Simulation summary

G0W0 from r²SCAN predicts that K3SrNb4O12 (#229) has a reduction in band dispersion at EF by G₀W₀ corrections to r²SCAN of 2 %, a G0W0 occupied bandwidth (r2SCAN starting point) of 0.42 eV and a G0W0 quasiparticle weight at the Fermi level (r2SCAN starting point) of 0.656.

G0W0 from r²SCAN gives 1T-HfTe2 a reduction in band dispersion at EF by G₀W₀ corrections to r²SCAN of -14 %, a G0W0 occupied bandwidth (r2SCAN starting point) of 5.52 eV and a G0W0 quasiparticle weight at the Fermi level (r2SCAN starting point) of 0.716.

G0W0 from r²SCAN gives SrNb4O6 (#123) a reduction in band dispersion at EF by G₀W₀ corrections to r²SCAN of -2 %, a G0W0 occupied bandwidth (r2SCAN starting point) of 9.32 eV and a G0W0 quasiparticle weight at the Fermi level (r2SCAN starting point) of 0.668.

G0W0 from r²SCAN predicts that Bi4InTe7 (#164) has a reduction in band dispersion at EF by G₀W₀ corrections to r²SCAN of -7 %, a G0W0 occupied bandwidth (r2SCAN starting point) of 6.04 eV and a G0W0 quasiparticle weight at the Fermi level (r2SCAN starting point) of 0.745.

G0W0 from r²SCAN predicts that HfSe (P-6m2) has a reduction in band dispersion at EF by G₀W₀ corrections to r²SCAN of -5 %, a G0W0 occupied bandwidth (r2SCAN starting point) of 9.21 eV and a G0W0 quasiparticle weight at the Fermi level (r2SCAN starting point) of 0.741.

G0W0 from r²SCAN gives Sr3Sb4O12 (#229) a reduction in band dispersion at EF by G₀W₀ corrections to r²SCAN of -6 %, a G0W0 occupied bandwidth (r2SCAN starting point) of 14.39 eV and a G0W0 quasiparticle weight at the Fermi level (r2SCAN starting point) of 0.697.

G0W0 from r²SCAN predicts that InSn3Te4 (P4/mmm) has a reduction in band dispersion at EF by G₀W₀ corrections to r²SCAN of -3 %, a G0W0 occupied bandwidth (r2SCAN starting point) of 8.34 eV and a G0W0 quasiparticle weight at the Fermi level (r2SCAN starting point) of 0.731.

G0W0 from r²SCAN gives RbCd4As3 (R-3m) a reduction in band dispersion at EF by G₀W₀ corrections to r²SCAN of -14 %, a G0W0 occupied bandwidth (r2SCAN starting point) of 5.63 eV and a G0W0 quasiparticle weight at the Fermi level (r2SCAN starting point) of 0.718.

G0W0 from r²SCAN predicts that In3Se2S2 (#166) has a reduction in band dispersion at EF by G₀W₀ corrections to r²SCAN of -2 %, a G0W0 occupied bandwidth (r2SCAN starting point) of 7.75 eV and a G0W0 quasiparticle weight at the Fermi level (r2SCAN starting point) of 0.69.

G0W0 from r²SCAN predicts that TlPb3Se4 (Pm-3m) has a reduction in band dispersion at EF by G₀W₀ corrections to r²SCAN of -7 %, a G0W0 occupied bandwidth (r2SCAN starting point) of 8.93 eV and a G0W0 quasiparticle weight at the Fermi level (r2SCAN starting point) of 0.711.

G0W0 from r²SCAN gives Nb4H3Se2S6 (#187) a reduction in band dispersion at EF by G₀W₀ corrections to r²SCAN of -22 %, a G0W0 occupied bandwidth (r2SCAN starting point) of 5.81 eV and a G0W0 quasiparticle weight at the Fermi level (r2SCAN starting point) of 0.681.

G0W0 from r²SCAN gives NbO (#221) a reduction in band dispersion at EF by G₀W₀ corrections to r²SCAN of 2 %, a G0W0 occupied bandwidth (r2SCAN starting point) of 9.49 eV and a G0W0 quasiparticle weight at the Fermi level (r2SCAN starting point) of 0.688.

G0W0 from r²SCAN gives Cs2MgInBr6 (#225) a reduction in band dispersion at EF by G₀W₀ corrections to r²SCAN of -5 %, a G0W0 occupied bandwidth (r2SCAN starting point) of 1.54 eV and a G0W0 quasiparticle weight at the Fermi level (r2SCAN starting point) of 0.545.

G0W0 from r²SCAN predicts that Cs2HgAsI6 (#225) has a reduction in band dispersion at EF by G₀W₀ corrections to r²SCAN of -8 %, a G0W0 occupied bandwidth (r2SCAN starting point) of 6.00 eV and a G0W0 quasiparticle weight at the Fermi level (r2SCAN starting point) of 0.694.

G0W0 from r²SCAN gives Bi5O2S5 (#12) a reduction in band dispersion at EF by G₀W₀ corrections to r²SCAN of -6 %, a G0W0 occupied bandwidth (r2SCAN starting point) of 0.76 eV and a G0W0 quasiparticle weight at the Fermi level (r2SCAN starting point) of 0.709.

G0W0 from r²SCAN predicts that Cs2HgSbBr6 (#225) has a reduction in band dispersion at EF by G₀W₀ corrections to r²SCAN of -2 %, a G0W0 occupied bandwidth (r2SCAN starting point) of 7.29 eV and a G0W0 quasiparticle weight at the Fermi level (r2SCAN starting point) of 0.661.

G0W0 from r²SCAN predicts that RbHf2Se6 (#71) has a reduction in band dispersion at EF by G₀W₀ corrections to r²SCAN of -12 %, a G0W0 occupied bandwidth (r2SCAN starting point) of 6.82 eV and a G0W0 quasiparticle weight at the Fermi level (r2SCAN starting point) of 0.637.

G0W0 from r²SCAN predicts that HgTi5S8 (C2/m) has a reduction in band dispersion at EF by G₀W₀ corrections to r²SCAN of -2 %, a G0W0 occupied bandwidth (r2SCAN starting point) of 7.02 eV and a G0W0 quasiparticle weight at the Fermi level (r2SCAN starting point) of 0.61.

G0W0 from r²SCAN predicts that ZrSi2-type HfSi2 has a reduction in band dispersion at EF by G₀W₀ corrections to r²SCAN of 1 %, a G0W0 occupied bandwidth (r2SCAN starting point) of 13.23 eV and a G0W0 quasiparticle weight at the Fermi level (r2SCAN starting point) of 0.743.